r2SCAN gives C₅Ge₃PbSi₄Sn₃ (space group Pm) an average nearest-neighbor distance around Sn (CN = 2) of 2.192 Å and an average nearest-neighbor distance around Pb (CN = 2) of 2.371 Å.